ScTaAg8 (P4/m)
functional: DFT-HSE06
elastic constant C33: 132.9 GPa
elastic constant C44: 69.27 GPa
Poisson's ratio (Hill average): 0.331
longitudinal speed of sound in a polycrystal: 3.983 km/s
transverse speed of sound in a polycrystal: 2.003 km/s
elastic Debye temperature: 257.1 K

ordered Cd0.5Hg0.25Zn0.25Se (Amm2)
functional: DFT (LDA)
formation energy: -0.5 eV per atom

WRu3C4 (R3m)
functional: DFT-PBEsol
bulk modulus: 231 GPa

LuCoF6 (R-3)
functional: DFT-PBEsol
remark: without LO-TO splitting
highest zone-center phonon frequency: 606 cm⁻¹

ordered Cs0.5Na0.5SnCl3 (R3)
functional: DFT-r2SCAN
volume: 33 Å³ per atom

Cs2GeF2Cl4 (I4/mmm), biaxial ε∥ = +1%, (001) plane
functional: DFT-PBEsol
remark: without LO-TO splitting
highest zone-center phonon frequency: 577 cm⁻¹

Al5As2P3 (R3m), -1.5% biaxial strain in the (0001) plane
functional: DD-r²SCANH
calculated band gap: 2.1 eV

CaSnO2S (P4mm)
functional: MACE-MPA-0 (machine-learned potential)
remark: without LO-TO splitting
highest zone-center phonon frequency: 517 cm⁻¹

MgZr3N (Pmmm), P = 4 GPa
functional: DFT-PBEsol
remark: without LO-TO splitting
highest zone-center phonon frequency: 603 cm⁻¹

ordered Mg0.4Zn0.2Cd0.4O (Imm2)
functional: MACE-MPA-0 (machine-learned potential)
bulk modulus: 98 GPa

AgAuBr2Cl2 (P-1)
functional: r²SCAN+D3(BJ)
volume: 26 Å³ per atom

CsLaIn2I6 (R3), biaxial ε∥ = +0.8%, (0001) plane
functional: DFT (LDA)
calculated band gap: 1.9 eV

CrPdFe2Ni2 (Imm2)
functional: AM05
remark: not the ground state
density of states within about 0.4 eV of the Fermi level: 1.492 states/eV per atom
spin polarisation near the Fermi level: 8.83 %
largest spin moment on one atom: 2.936 μB

GeClBr (C2/m), P = 1 GPa
functional: r²SCAN+rVV10
longest distance from Br to its first shell of neighbours: 3.274 Å
change in volume: -6.512 %

Sc6In4GaSn (I4/mmm)
functional: DFT-PBEsol
formation energy: -0.5 eV per atom

TiTaCr4 (F-43m), biaxial ε∥ = +2%, (110) plane
functional: HSE03+SOC
volume: 13 Å³ per atom

Zn2SnS4 (I-42m)
functional: PET-OMat-S (machine-learned potential)
volume: 23 Å³ per atom

In6Te3SeS2 (P1)
functional: r²SCAN+D3(BJ)
formation energy: -0.5 eV per atom

CsRbZn2P2 (P-3m1)
functional: DFT-r2SCAN
hole mass (harmonic mean over directions): 0.219 m_e

CaRh3Ga2 (P6/mmm), constrained to the LaRh3Ga2 lattice
functional: r²SCAN+SOC
remark: doubtful
density of states within about 0.2 eV of the Fermi level: 0.506 states/eV per atom

Zr6C2N (P-31m)
functional: MACE-MPA-0 (machine-learned potential)
formation energy: -0.9 eV per atom

CaSb2TiO6 (R3)
functional: MACE-MPA-0 (machine-learned potential)
formation energy: -2.3 eV per atom

ScCu4Cd (F-43m), biaxial ε∥ = +1.2%, (110) plane
functional: DFT-PBEsol
calculated band gap: 0.0 eV

Ca2MgAg (Cmmm)
functional: DFT-PBEsol
lattice constant a: 5.229 Å
lattice constant b: 5.216 Å
lattice constant c: 7.932 Å
density: 3.260 g/cm³
mean distance to the nearest neighbour: 3.216 Å
mean distance from Ag to its 8 nearest neighbours: 3.154 Å